Calculated properties

compound; symmetry; case; method; remark; result
an extra Li atom in amorphous SiOCN with 11% H; -; Fermi level at mid-gap; HSE06 on r2SCAN geometries; "not checked against measurements; the glass is a bond-switching model"; energetically favored charge state 1 e
reaction ZnH(CF3)(g) + e⁻ → Zn(CF3)⁺(g) + H(g) + 2e⁻; -; -; PBE0-D3(BJ)//ωB97X-D3(BJ); not checked against measurements; reaction threshold energy from thermochemistry at 0 K 11.35 eV
InP (indium phosphide); -; C substituting for P neighboring S substituting for P (C_P–S_P), charge 0, Cs symmetry, local vibrational mode: the 3rd highest of 3, mainly a stretch of In-C; DFT-r2SCAN; -; "proportion of the vibrational mode's kinetic energy localised on the carbon of the defect 0.95; fractional contribution to the kinetic energy of the mode from one indium atom located 2.25 Å from the defect carbon 0.03; vibration angle of the defect's C atom from a ⟨111⟩ direction 8 °"
solid C4H14N2Si2 (SMILES CN(C)N1[SiH2]CC[SiH2]1); -; P21/c molecular crystal with 4 formula units in the primitive unit cell; PBE0-D4//rev-vdW-DF2; "the same calculation in rev-vdW-DF2 missed its lab check on differences between like compounds; melting and decomposition are ignored"; "decimal logarithm of the saturated vapour pressure in Pa at -50 °C 0.5; decimal logarithm of the saturated vapour pressure in Pa at 0 °C 3.3; decimal logarithm of the saturated vapour pressure in Pa at 25 °C 4.4; decimal logarithm of the saturated vapour pressure in Pa at 50 °C 5.2; sublimation temperature at 1 Torr vapor pressure 249 K"
rutile titanium dioxide; P42/mnm; C interstitial (C_i), optimal growth conditions for doping, C at 0 eV on a chemical-potential scale where the pure element is 0; r2SCAN with HSE06 band edges + a polaron self-interaction correction; "a lower state may be missing; not checked against measurements"; formation energy at the VBM for charge state +3 -4.60 eV
gas-phase dissociation AlF3(PMe3)⁻ (in loosely held pieces) → AlF3⁻ + PMe3; -; -; ωB97M-V//ωB97X-D3(BJ); "not checked against measurements; the ion is at best metastable; a dipole-bound anion wouldn't show in this basis"; fragmentation energy at 0 K 0.29 eV
m-zirconia; -; Mg substituting for Zr neighboring the H interstitial (Mg_Zr–H_i), charge -1, C1 symmetry, local vibrational mode: the 2nd highest of 2, a bend or wag of H across its bond to O; DFT-r2SCAN; -; "deuterium isotopic shift Δν in the harmonic approximation (D substituted for the defect H) -307.0 cm⁻¹; harmonic H/D frequency ratio with the defect's H replaced by D 1.377"
Au2Ga; Cmc21; r2SCAN structure, axes a < c < b; r2SCAN + Boltzmann transport with a constant relaxation time; this method missed its lab check on Hall coefficients for a constant mean free path; "ordinary Hall coefficient for B ∥ a and ω_cτ ≪ 1 at 295 K (R_H < 0 for electrons) -3.39 ×10⁻¹⁰ m³/C; ordinary Hall coefficient for B ∥ b and ω_cτ ≪ 1 at 295 K (R_H < 0 for electrons) 2.00 ×10⁻¹⁰ m³/C; ordinary part of the weak-field Hall coefficient at 295 K for H//c (R_H < 0 if electron-like) 4.13 ×10⁻¹⁰ m³/C; ordinary Hall coefficient R_0 in the weak-field limit at 295 K, averaged over directions (negative for electron-like carriers) 0.916 ×10⁻¹⁰ m³/C"
acid hydrolysis of the Si–O bond in the SiO2 cluster model Si(OH)2F-OSiH3 by aqueous H3O⁺; -; 1 further explicit water, etchant at 1 mol/L, associative path; ωB97M-V/SMD//B3LYP-D4; "this method missed its lab check; the change with temperature is unreliable; a structure keeps a stray imaginary mode; with so few waters the separated reactants lie too high, so the etchant seems too reactive"; "Gibbs free energy barrier at 80 °C (largest rise from the reactants or any preceding minimum) 90.1 kJ mol⁻¹; log10(k_Eyring/s⁻¹) per bond at 80 °C with 1 mol/L etchant -0.5; Gibbs free energy barrier at 160 °C (largest rise from the reactants or any preceding minimum) 102.7 kJ mol⁻¹; log10(k_Eyring/s⁻¹) per bond at 160 °C with 1 mol/L etchant 0.6"
polar orthorhombic (Pca21) HfO2 with La on 18.8% of the cation sites and compensating vacancies on 4.69% of the O sites; -; σ = 0, single SQS configuration, Hf26La6O61; r2SCAN+rVV10; the polar phase is strongly distorted; "La effective coordination number 7.1; mean La bond length 2.432 Å; Hf effective coordination number 6.5; mean Hf bond length 2.129 Å; O effective coordination number 3.2; mean O bond length 2.153 Å"
monoclinic hafnium oxide; P21/c; Pd substituting for Hf (Pd_Hf), spin magnetic moments of 1 and 0 μB in charge states -1 and -2, respectively, metastable in charge state -1; DFT-r2SCAN; "a lower electronic state was found; such energies were too low in their lab check"; "E_em for electron capture at q = -1 (vertical, if radiative) 1.44 eV; vertical defect-to-conduction-band transition energy, initial charge -2 4.01 eV"
hafnon (hafnium silicate); -; Si vacancy (V_Si), charge +1, spin 3/2, about Cs symmetry, nucleus: O with 2 Hf at 2.06 to 2.12 Å and 1 O at 2.19 Å, with the most spin; DFT-HSE06; "this charge is never the stable one; a lower, rearranged state exists; the state is in doubt; the ground state is unsure"; "principal component of A(¹⁷O) with the smallest absolute value 24.4 MHz; intermediate-magnitude principal value of the ¹⁷O hyperfine tensor 24.9 MHz; ¹⁷O HFC principal value A_ii (greatest in magnitude) -104 MHz; core correction A_1c to the ¹⁷O Fermi-contact hyperfine coupling 36.7 MHz"
SiCl3F* -> SiCl2F* + Cl* on δ-Ni2Si(100) with Ni termination, in the b < a < c setting; -; -; harmonic transition-state theory on optB88-vdW//rev-vdW-DF2; the same calculation in rev-vdW-DF2 missed its lab check on barriers; "log10 k_fwd (s⁻¹) at 200 °C 8.4; log10 k_fwd (s⁻¹) at 300 °C 9.1; log10 k_fwd (s⁻¹) at 400 °C 9.6; 300 °C reverse rate constant per site at unit coverages, log10(k/s⁻¹) -0.1; log10 of the fraction of gas-phase collisions with the surface that lead to reaction at 300 °C -0.3"
tetragonal rutile tin dioxide; -; Cd substituting for Sn (Cd_Sn); DFT-r2SCAN; -; "nearest-neighbor Cd-O distance (charge state 0) 2.13 Å; Cd dopant offset from the lattice site at q = 0 0.00 Å; nearest-neighbor Cd-O distance (charge state -1) 2.15 Å; Cd dopant offset from the lattice site at q = -1 0.00 Å; nearest-neighbor Cd-O distance (charge state -2) 2.18 Å; Cd dopant offset from the lattice site at q = -2 0.00 Å"
methyl-terminated amorphous SiO2 with residual OH (2.8 Si-CH3 and 1.4 OH per nm²), a model of SiOCH; -; "reaction O-H* + Ta(NtBu)(NMe2)3 → O-Ta(NtBu)(NMe2)2* + HNMe2 (Ta(NtBu)(NMe2)3 = (tert-butylimido)tris(dimethylamido)tantalum) at a full inhibitor layer of (dimethylamino)trimethylsilane (bound by SiMe3(NMe2) + H* → SiC3H9* + C2H7N; 0.7 per nm²), A = 1.45 nm², P = 10 Pa"; transition-state theory on rev-vdW-DF2//r2SCAN+rVV10; "not checked against measurements; one patch of a glass that a learned potential made; the slab may have a lower form; with estimated vibrations"; "log10 of the net rate per site in s⁻¹ at 150 °C, for this reaction in the absence of competing ones -1.1; log10 of the net rate per site in s⁻¹ at 250 °C, for this reaction in the absence of competing ones -1.6; log10 of the net rate per site in s⁻¹ at 350 °C, for this reaction in the absence of competing ones -1.8"
In2O3 (amorphous); -; "In atom (bonded to 5 O; 3.90 Å from the defect) at an O vacancy (charge +2; the missing O was bonded to 3 In; nearest metals In at 2.5 Å, In at 2.9 Å, In at 3.2 Å, In at 3.6 Å and In at 3.8 Å)"; DFT-r2SCAN; "such values missed their lab check, which had only other elements; a learned potential made the glass; includes a lasting rearrangement of the glass"; "C_Q (e²qQ/h) of ¹¹⁵In -213 MHz; EFG tensor asymmetry 0.74"
amorphous Ga-Zn oxide (Ga:Zn = 1:5); -; "Zn atom (bonded to 4 O; 2.78 Å from the defect) at interstitial H (charge +1; as a hydroxyl; nearest metals Zn at 2.6 Å, Zn at 2.7 Å, Zn at 2.8 Å, Zn at 3.0 Å and Zn at 3.0 Å)"; LAK on r2SCAN geometries; "such values missed their lab check; a learned potential made the glass; includes a lasting rearrangement of the glass; the sign means little, as η is near 1"; QCC C_Q for Zn-67 23.6 MHz
4H-silicon carbide; -; O substituting for C neighboring a Si vacancy (O_C–V_Si), on a hexagonal C lattice site and a quasi-cubic Si lattice site, total spin moment 1 μB in the -1 charge state and 0 μB in the -2 charge state; HISS + one-dimensional multiphonon theory with HSE06 coupling; such values missed their lab check badly, and real capture can be far faster; direct multiphonon electron capture cross-section at 300 K, charge state -1 2e-19 cm²
gas-phase dissociative electron attachment e⁻ + SH(OMe) → SH⁻ + OCH3; -; -; r2SCAN-D4//ωB97X-D3(BJ); not checked against measurements; reaction threshold energy from thermochemistry at 0 K 0.09 eV
Cu4Hf3Si4; Immm; r2SCAN-optimized geometry with lattice parameters a < b < c; LAK + Boltzmann transport with a constant mean free path; not checked against measurements; "orbital contribution to the transverse MR ratio (3-axis avg., B·λ = 100 T·nm) 1.6 %; orbital contribution to the transverse MR ratio (3-axis avg., B·λ = 1000 T·nm) 47 %; longitudinal orbital MR (three-axis average, field × mean free path = 100 T nm) 0.92 %; longitudinal orbital MR (three-axis average, field × mean free path = 1000 T nm) 20 %"
gas-phase reaction AlH2(nPr) → AlH3 + propene; -; -; ωB97M(2)//PBE0-D3(BJ); "the same calculation in ωB97M-V missed its lab check; the saddle lies below the separated products"; enthalpy of activation at 298 K (one step) 110.1 kJ mol⁻¹
a-InGaZnO4 at a low density of 5.53 g/cm³; -; O atom (bonded to 1 In, 1 Ga and 1 Zn at 1.85 to 2.13 Å), melt-quench model no. 1, without defects; LAK on r2SCAN geometries; "such values missed their lab check; a learned potential made the glass"; oxygen-17 quadrupolar coupling C_Q 4.28 MHz
HfO2/SiO2 on strained Si0.5Ge0.5(001) with the in-plane lattice constant of Si; -; mean line of the regular Si atoms inside the Si0.5Ge0.5 in a stack; HSE06 ΔSCF; "one small model of the interface; the alloy is an ordered stand-in"; silicon 2p core-electron binding energy (ref. Si0.5Ge0.5 VBM, single-line experimental calibration) 99.69 eV
inward diffusion of B at the Ta(110) surface; -; 1.6 B atoms/nm², from its most stable site up to 2.15 Å deep to that 2.15 to 4.3 Å deep; r2SCAN+rVV10 on rescaled rev-vdW-DF2 geometries; not checked against measurements; overall activation energy (no ZPE) 1.63 eV